When tetragonal Hf₂NbSb₂ in P4/nmm is calculated with r²SCAN, the density is 10.58 g/cm³, the cohesive energy is 5.34 eV/atom and the states at Fermi level is 0.307 per eV per atom.
When trigonal ordered Ge₀.₁₂₅Si₀.₈₇₅C in P3m1 is calculated with r²SCAN+rVV10, the density is 3.61 g/cm³, the energy above competing phases is 50 meV/atom and the cohesive energy is 6.45 eV/atom.
When cubic NiIr₃Zn₄ in Im3̄m is calculated with r²SCAN, the density is 14.15 g/cm³, the energy above competing phases is 34 meV/atom, the cohesive energy is 4.20 eV/atom and the states at Fermi level is 0.47 per eV per atom.
We ran r²SCAN on tetragonal LiYH₄ in I4₁/a and found that its density is 2.53 g/cm³, its energy above competing phases is 78 meV/atom and its cohesive energy is 3.06 eV/atom.
When Ti8Sn15WO48 in Cmm2 is calculated with HSE06, the density is 6.28 g/cm³ and the energy above competing phases is 49 meV/atom.
We ran r²SCAN+rVV10 on trigonal K₅Pd₇Sc₅Te₁₉ in P3m1 and found that its density is 5.96 g/cm³, its energy above competing phases is 52 meV/atom, its cohesive energy is 3.83 eV/atom and its states at Fermi level is 0.30 per eV per atom.
When tetragonal Li₂SrRuSi in P4/nmm is calculated with r²SCAN, the density is 3.38 g/cm³, the cohesive energy is 3.54 eV/atom and the states at Fermi level is 0.538 per eV per atom.
We ran r²SCAN on orthorhombic CdSeS in Pmn2₁ and found that its density is 5.24 g/cm³, its energy above competing phases is 113 meV/atom and its cohesive energy is 2.61 eV/atom.
When orthorhombic ZrRhGe in Pnma is calculated with r²SCAN, the density is 8.84 g/cm³, the energy above competing phases is -91 meV/atom, the cohesive energy is 6.01 eV/atom and the states at Fermi level is 0.62 per eV per atom.
When orthorhombic V₅W₄S in Cmcm is calculated with r²SCAN, the density is 11.93 g/cm³, the energy above competing phases is 70 meV/atom, the cohesive energy is 6.08 eV/atom and the states at Fermi level is 0.46 per eV per atom.
When NbNF in P4/mmm is calculated with r²SCAN, the density is 5.75 g/cm³, the energy above competing phases is 32 meV/atom, the cohesive energy is 6.09 eV/atom and the states at Fermi level is 0.34 per eV per atom.
We ran r²SCAN+rVV10 on rhombohedral PbZnH₆F₁₂ in R3̄ and found that its density is 3.56 g/cm³, its energy above competing phases is 41 meV/atom and its cohesive energy is 3.34 eV/atom.
When tetragonal ordered KSn₀.₅Ge₀.₂₅Si₀.₂₅ in I4̄ is calculated with r²SCAN, the density is 2.98 g/cm³, the energy above competing phases is 11 meV/atom and the cohesive energy is 2.59 eV/atom.
When monoclinic Ti₁₇O₃₂ in C2/m is calculated with r²SCAN, the density is 3.98 g/cm³, the energy above competing phases is 23 meV/atom, the cohesive energy is 6.76 eV/atom and the states at Fermi level is 0.10 per eV per atom.
We ran HSEsol on cubic Mg₂₇TeSe₂₆ in F4̄3m and found that its density is 3.34 g/cm³ and its energy above competing phases is 32 meV/atom.
We ran r²SCAN+U on monoclinic SrNiO₃ (strontium nickelate) in C2/m and found that its density is 5.53 g/cm³ and its energy above competing phases is 48 meV/atom.
We ran r²SCAN on tetragonal CsBa₂Sr₄Ca₂H₅S₆ in I4/mmm and found that its density is 3.53 g/cm³ and its cohesive energy is 3.94 eV/atom.
When Ca2TeSe in P63/mmc is calculated with r²SCAN+rVV10, the density is 4.12 g/cm³ and the cohesive energy is 4.51 eV/atom.
We ran r²SCAN+rVV10 on CsScPt3 in P-3m1 and found that its density is 7.07 g/cm³, its energy above competing phases is 94 meV/atom, its cohesive energy is 5.47 eV/atom and its states at Fermi level is 0.78 per eV per atom.
We ran r²SCAN on orthorhombic BaPd in Cmcm and found that its density is 6.61 g/cm³, its energy above competing phases is 9 meV/atom, its cohesive energy is 3.65 eV/atom and its states at Fermi level is 0.14 per eV per atom.
When Li6CaTe4 in P42/nmc is calculated with optB86b-vdW, the density is 3.32 g/cm³ and the energy above competing phases is 84 meV/atom.
We ran r²SCAN on cubic SiC₄H₁₂ in I4̄3m and found that its density is 0.76 g/cm³ and its cohesive energy is 3.94 eV/atom.
We ran r²SCAN on tetragonal Li₂Pd₂B in P4/mbm and found that its density is 5.87 g/cm³, its energy above competing phases is 15 meV/atom, its cohesive energy is 3.90 eV/atom and its states at Fermi level is 0.16 per eV per atom.
We ran r²SCAN on CaNdAlO4 in Cmmm and found that its density is 5.56 g/cm³ and its energy above competing phases is 21 meV/atom. When CaNdAlO4 (K2NiF4 type, I4/mmm) is measured, the density is 5.52 g/cm³.